DFT results

[revM06] KBiO2 [C2/c, no. 15]: calculated E_gap = 4.48 eV